Calculated properties

With rev-vdW-DF2, we obtain for WMoSe2Te2 (P-6m2) a formation energy per atom of -0.4 eV per atom. Calculations on ordered Cd0.5Zn0.5S0.5Se0.5 (R3m, #160) with DFT (PBEsol) yield a formation energy per atom of -0.6 eV per atom. With DFT (PBEsol), we obtain for m-Ni4B3 a formation energy per atom of -0.3 eV per atom. When Ni4B3 (orthorhombic, Pnma) is measured, the formation enthalpy is -0.2652 eV/atom (298 K). Calculations on TiO2 (P3221) with DFT (PBE) yield a formation energy per atom of -3.0 eV per atom. In the lab, TiO2 (phase not stated) shows a formation enthalpy of -218 kcal/mol (291 K, crystalline). With DFT (PBEsol), we obtain for Sr2BiTaO6 (I4/m) a formation energy per atom of -2.7 eV per atom. Calculations on Pb2HfNbO6 (P4/mmm, #123) with MACE-MPA-0 (machine-learned potential) yield a formation energy per atom of -2.4 eV per atom. With PBE+D3(BJ), we obtain for ordered ZrSSe0.5Te0.5 (P3m1, #156) a formation energy per atom of -1.2 eV per atom. Calculations on ordered Ba0.5Sr0.5RuO3 (Fm-3m, #225) with DFT (PBEsol) yield a formation energy per atom of -1.9 eV per atom. With DFT (PBE), we obtain for ordered K0.5Li0.5TaO3 (Pmm2, #25) a formation energy per atom of -2.7 eV per atom. With DFT (r2SCAN), we obtain for AgAsSe2 (R-3m, #166) a formation energy per atom of -0.1 eV per atom. Experimentally, AgAsSe2 (phase not stated) has a formation enthalpy of -54.4 kJ/mol (298 K, EMF). Calculations on K2BaSi4 (Ima2, #46) with r2SCAN+D4 yield a formation energy per atom of -0.2 eV per atom. With DFT (PBEsol), we obtain for ordered ZrGe0.5Si0.5O4 (Cmm2, #35) a formation energy per atom of -2.8 eV per atom.